Computed values

FeRu3P4 (space group C2) by DFT (PBEsol) => density 7.776 g/cm³, mean distance to the nearest neighbour 2.315 Å, lattice constant a 5.843 Å, lattice constant b 6.633 Å, lattice constant c 5.916 Å, β of the conventional cell 115.9 °
RuNi4Al5 (space group P4/m) by DFT (PBEsol) => volume 12.1 Å³/atom
RbVO3 (space group Pbcm), (010) surface, 22.6 Å film by DFT (r2SCAN) => surface energy 0.26 J/m2
HfNbAg, (100) film, about 8 Å thick by DFT (PBEsol) => density of states within about 0.2 eV of the Fermi level 0.839 states/eV per atom
orthorhombic ZrPdIn2 (space group Cmcm, orthorhombic), (001) face, 3.5 Å slab by DFT (r2SCAN) => surface energy 1.55 J/m2
tetragonal Ti4PdS8 (space group I-4m2, tetragonal), neutral S-site vacancy (3-fold site), 26 atoms/cell by GFN1-xTB (tight binding) => theoretical gap between filled and empty levels 0.000 eV
monoclinic VB2F8 (space group C2/m, monoclinic), neutral F interstitial, 33-atom simulation cell, with respect to the elemental phases by rVV10 => defect formation energy -2.78 eV
rhombohedral Ba2AuO2Cl (space group R-3m, rhombohedral), substitutional Br on the Cl site, 1 of 7 replaced by DFT (PBEsol) => substitution energy 0.35 eV
ilmenite NiTiO3, substitutional Mo on the Ni site, 1 of 8 replaced by r²SCAN+rVV10 (remark: not the ground state; doubtful: the result may have an error that comes from the set-up or the analysis) => largest spin moment on one atom 1.772 μB
CaMgBi, (100)-oriented film, ≈9-Å-thick layer with the outermost Ca substituted by Sr, indices in the ordered crystal's lattice basis by hybrid DFT (HSE06) => theoretical band gap 0.00 eV
monoclinic TaMo3S4Te4 (space group Pm, monoclinic), substitutional I on the Te site (site 3 of 4), 1 of 8 replaced by hybrid DFT (HSE06) => density of states within about 0.4 eV of the Fermi level 0.176 states/eV per atom
Pb3Sn2Se5, (010)-oriented film, approx. thickness: 9 Å, orientation: {100} (parent cubic basis) by DFT (LDA) => electron affinity 3.94 eV
rhombohedral BSe (space group R3m, rhombohedral) by r²SCAN+D3(BJ) => hole mass (harmonic mean over directions) 0.609 m_e
tetragonal MgRh4Zn2In (space group P4/mmm, tetragonal), substitutional Cd on the Mg site, 1 of 4 replaced by DFT (r2SCAN) (remark: doubtful) => substitution energy 0.94 eV
orthorhombic Ti3Ir2NiIn2Al (space group Amm2, orthorhombic), (010) face, 19.0 Å slab by DFT (PBEsol) => density of states within about 0.2 eV of the Fermi level 0.683 states/eV per atom
tetragonal HfCoPt2 (space group I4/mmm, tetragonal) by PET-OMat-S (machine-learned potential) => bulk modulus 202 GPa
trigonal Ru7Rh2Pt5 (space group P3m1, trigonal), substitutional Fe on the Rh site (next to 3 Pt, 6 Rh and 3 Ru), with 25% iron by r²SCAN+rVV10 => density of states within about 0.4 eV of the Fermi level 1.093 states/eV per atom, spin polarisation near the Fermi level -0.95 %, largest spin moment on one atom 3.043 μB
W2PtPd3, (110)-oriented film, ≈9-Å-thick layer with the outermost Pd substituted by Ag, indices in the ordered crystal's lattice basis by DFT (PBEsol) => work function 5.05 eV
rhombohedral KIrF6 (space group R-3m, rhombohedral), (11-20) face, 11.4 Å slab by HISS (remark: doubtful: it includes the strain energy of another functional's geometry) => surface energy 0.06 J/m2
tetragonal Y5Au4Al (space group P4/mmm, tetragonal) by DFT (PBEsol) => energy of formation -0.78 eV/atom
rhombohedral Mg4Pd3 (space group R-3, rhombohedral), neutral Mg-site vacancy (next to 7 Mg and 7 Pd), 28 atoms/cell by DFT (LDA) (remark: doubtful: a label or description may not fit the structure that was computed) => density of states within about 0.4 eV of the Fermi level 0.397 states/eV per atom
tetragonal IrCoPtAl (space group P4mm, tetragonal) by DFT (PBEsol) => bulk modulus 242 GPa
hexagonal La2PtAs2 (space group P63/mmc, hexagonal), (10-10) face, 3.8 Å slab by hybrid DFT (HSE06) (remark: doubtful: it includes the strain energy of another functional's geometry) => surface energy 1.17 J/m2
hexagonal Ti5Ru (space group P63/mmc, hexagonal) by DFT (PBEsol) => lowest optical phonon at the zone centre (negative if imaginary) 87.33 cm⁻¹